Computed values

the reaction O3* → O2* + O* on Rh(111) precovered with 6.0 O per nm², 1.01 nm² cell; r²SCAN+rVV10//rev-vdW-DF2 (remark: not checked against measurements; an adsorbed state may be short-lived; it may split as it lands; the slab's lower magnetic state isn't used); reaction energy (each species adsorbed separately) -2.33 eV
CH3C(CH)NCHCHNC(CH2)CH3(a) → CH3C(CH)NCHCHNC(CH)CH3(a) + H(a) on NiAl(110)-Al/Ni; optB88-vdW//rev-vdW-DF2 (remark: not checked against measurements); reaction energy (each species adsorbed separately) -0.13 eV
amorphous SiCN:H with a hydrogen content of 39 at.% (simulation cell Si36N22C28H54), reaction Si-N + CH3OH → Si-OCH3 + H-N of one molecule with one Si-N bond, lowest-lying among such bonds considered; r²SCAN+rVV10 (remark: this method missed its lab check on reaction energies; the glass is a bond-switching model); reaction energy (from the free gas and the empty glass, negative if favourable) -1.91 eV
clean TiN (100) facet, reaction WF6 → WF6* (between the inhibitors) at a full inhibitor layer of acetylacetone (enol) (bound by Hacac → C5H7O2* + ½ H2; 3.4 per nm²), less one molecule per cell,, lateral cell area: 1.78 nm²; r²SCAN+rVV10 (remark: not checked against measurements); reaction energy (from the separated reactants to the adsorbed products) -2.73 eV
the reaction N2H4* → 2 NH2* on Mo(110) precovered with 7.1 F per nm², 1.12 nm² cell; r²SCAN+rVV10//rev-vdW-DF2 (remark: not checked against measurements; the layer rearranges into a higher form than its reference, and a lower one may exist); reaction energy (each species adsorbed separately) -2.29 eV
amorphous TiO2 with 4.1 OH per nm², reaction [C2H5O]* + MoO2Cl2 → Cl* + [C2H5O]MoO2Cl at a full inhibitor layer of ethanol (bound by EtOH + OH* → C2H5O* + H2O; 4.1 per nm²), 1.46 nm² cell; r²SCAN+rVV10 (remark: not checked against measurements; in the adsorbed product the ligand only bridges to the surface; one patch of a glass that a learned potential made); reaction energy (from the separated reactants to the adsorbed products) -1.07 eV
F-passivated Si(001)-(2×1), reaction H(g) + F* → HF(g) (abstraction by a radical) at a surface Si atom, 2.36 nm² slab cell; HSE06-D3(BJ)//r²SCAN+rVV10 (remark: not checked against measurements); reaction energy (from the separated reactants to the separated products) -0.35 eV
scission of surface-bound CCHC(C)CHCCHC into surface-bound CCHC(C)CHC and CHC on Ru(10-11); RPBE//rev-vdW-DF2 (remark: not checked against measurements); reaction energy (each species adsorbed separately) -0.14 eV
dissociation of adsorbed SiI3CH3 into adsorbed CH3 and SiI3 on the Si-terminated (112) surface of tetragonal WSi2; RPBE//rev-vdW-DF2 (remark: not checked against measurements); reaction energy (each species adsorbed separately) -1.32 eV
the reaction IrF* + H* → Ir* + HF* on Ir(111); r²SCAN+rVV10//rev-vdW-DF2 (remark: this method puts whole depositions too far uphill); reaction energy (each species adsorbed separately) 1.68 eV
reaction Ti(CH3CH(CH3)O)4* + H* → Ti(CH3CH(CH3)O)3* + CH3CH(CH3)OH* on Al-terminated Al3Ti(110); optB88-vdW//rev-vdW-DF2 (remark: this method puts whole depositions too far uphill); reaction energy (each species adsorbed separately) 1.18 eV
amorphous-phase Al3O3N, reaction Al-O + H2O → Al-OH + H-O of one molecule with one Al-O bond, average of 3 typical bonds; r²SCAN+rVV10 (remark: this method missed its lab check on reaction energies; a learned potential made the glass; the search is unsure in glasses with a metal; many such bonds gave no path; at some sites the attacked bond doesn't fully break; at some sites it includes a lasting rearrangement of the glass); reaction energy (from the free gas and the empty glass, negative if favourable) 0.78 eV
a-HfO2 (6.7 OH/nm²), reaction O-H* + HfCp(NMe2)3 → O-Hf(C5H5)(NMe2)2* + HNMe2 (HfCp(NMe2)3 = (cyclopentadienyl)tris(dimethylamido)hafnium) at a full inhibitor layer of pyrrole (bound by pyrrole + OH* → C4H4N* + H2O; 3.3 per nm²), less one molecule per cell,, lateral cell area: 1.19 nm²; rev-vdW-DF2//r²SCAN+rVV10 (remark: not checked against measurements; one patch of a glass that a learned potential made; the separated products may be too high); reaction energy (from the separated reactants to the separated products) -0.87 eV
SiH3SiH2SiH2* dissociation to SiH2SiH2* + SiH3* on Mo3Si(110)-Si; rev-vdW-DF2 (remark: not checked against measurements; an adsorbate has partly split); reaction energy (each species adsorbed separately) -1.05 eV
elementary step SiCl2N(C(CH3)(NCH3))(CH3)* → SiCl2* + Me-amd* over Si-terminated RhSi(011) (structure type MnP, b < a < c setting), Me-amd: N,N'-dimethylacetamidinate; optB88-vdW//rev-vdW-DF2 (remark: not checked against measurements); reaction energy (each species adsorbed separately) -0.05 eV
SiCl2CH3* dissociation to SiClCH3* + Cl* at the (0001) surface of cobalt; r²SCAN+rVV10//rev-vdW-DF2 (remark: not checked against measurements); reaction energy (each species adsorbed separately) -0.57 eV
otherwise H-terminated Si(110), reaction Ge2H6(g) → GeH3* + GeH3* (dissociative adsorption) at two bonded surface atoms (bare Ge and bare Ge), 1.25 nm² slab cell; HSE06-D3(BJ)//r²SCAN+rVV10 (remark: not checked against measurements; other bonds change too; the product isn't quite the equation's); reaction energy (from the separated reactants to the product) -0.78 eV
amorphous InGaZnO4 with 6.9 OH per nm², reaction MoO2Cl2 → MoO2Cl* + Cl* at a full inhibitor layer of butanethiol (bound by BuSH + OH* → C4H9S* + H2O; 5.2 per nm²), 1.16 nm² cell; HSE06-D3(BJ)//r²SCAN+rVV10 (remark: not checked against measurements; one patch of a glass that a learned potential made; the slab has a lower form); reaction energy (from the separated reactants to the adsorbed products) -0.10 eV
Al(CH3)3Cl* dissociation to Al(CH3)2Cl* + CH3* on RuAl(100)-Al; rev-vdW-DF2 (remark: this method puts whole depositions too far uphill; an adsorbate has partly split); reaction energy (each species adsorbed separately) -0.18 eV
splitting of chemisorbed SiHN(CH3)2 into adsorbed SiN(CH3)2 and a hydrogen adatom on Si-terminated CoSi2(111); optB88-vdW//rev-vdW-DF2 (remark: not checked against measurements); reaction energy (each species adsorbed separately) 0.18 eV
surface reaction CH2C_ads → CHC_ads + H_ads on single-crystal Cu(111); optB88-vdW//rev-vdW-DF2 (remark: not checked against measurements); reaction energy (each species adsorbed separately) 0.42 eV
dissociation of adsorbed Al(CH3)2BrCl into adsorbed Al(CH3)2Br and an adsorbed Cl atom on Al-terminated γ-TiAl(110); r²SCAN+rVV10//rev-vdW-DF2 (remark: this method puts whole depositions too far uphill; the slab's lower magnetic state isn't used); reaction energy (each species adsorbed separately) -0.11 eV
surface reaction CH2_ads → CH_ads + H_ads on single-crystal Pt(111); optB88-vdW//rev-vdW-DF2 (remark: not checked against measurements); reaction energy (each species adsorbed separately) -0.50 eV
the reaction NH* → H* + N* on Si-terminated PtSi(011) (axes b < a < c); r²SCAN+rVV10//rev-vdW-DF2 (remark: not checked against measurements; the surface itself rearranges); reaction energy (each species adsorbed separately) 0.57 eV